PBEsol predicts that Al2Ge2O7 (space group C2/c, no. 15) has an elastic shear modulus of 60 GPa and a Young's modulus E of 153 GPa.

r2SCAN gives intermetallic GdGa (space group Cmcm, no. 63) an elastic shear modulus of 41 GPa and a Young's modulus E of 101 GPa.